First-principles data

| Formula | Space group | System | Theory | Result |
|---|---|---|---|---|
| rock-salt LuBi | Fm-3m | -1.5% uniaxial strain along [001], other dimensions held | PBEsol | density of states N(E) averaged over approximately EF ± 0.2 eV 0.153 states/eV per atom; average electron speed at the Fermi level 7.786 10⁵ m/s; strain energy per atom 3.495 meV/atom; σ_uniaxial (tensile > 0) -2.511 GPa |
| CdPt5Pd2 | I4/mmm | - | LDA | density of states N(E) averaged over approximately EF ± 0.2 eV 1.204 states/eV per atom |
| ScFe5 | P6/mmm | applied [1-100]–[11-20] shear of +3% | PBEsol | density of states N(E) averaged over approximately EF ± 0.2 eV 0.898 states/eV per atom; DOS spin polarization near EF 1.91 %; largest on-site spin moment 1.907 μB; strain energy per atom 3.279 meV/atom; shear stress σs 2.703 GPa |
| ZrSnS2Se2 | - | isolated sheet, in-plane εxx = εyy = -0.5% | WC | density of states N(E) averaged over approximately EF ± 0.2 eV 0.143 states/eV per atom |
| CaF2-type iron disilicide | - | (111) in-plane biaxial strain of +1.5%, no out-of-plane cell relaxation | HSE06 | density of states N(E) averaged over approximately EF ± 0.2 eV 0.607 states/eV per atom; average electron speed at the Fermi level 6.675 10⁵ m/s |
| PdAuSn | F-43m | - | vdW-DF-C09 | density of states N(E) averaged over approximately EF ± 0.2 eV 0.470 states/eV per atom; average electron speed at the Fermi level 9.243 10⁵ m/s |
| TiNiAl3 | P3m1 | - | PBEsol | density of states N(E) averaged over approximately EF ± 0.2 eV 0.706 states/eV per atom |
| Co2GaGe | Fm-3m | +1.5% uniaxial strain parallel to [111] | WC | density of states N(E) averaged over approximately EF ± 0.2 eV 0.401 states/eV per atom; average electron speed at the Fermi level 4.667 10⁵ m/s; DOS spin polarization near EF 31.50 %; largest on-site spin moment 0.606 μB; magnetocrystalline anisotropy K per atom (K > 0 for an easy axis) -0.004 meV/atom; volumetric magnetocrystalline anisotropy Kmc (positive for easy axis, negative for easy plane) -0.057 MJ/m³ |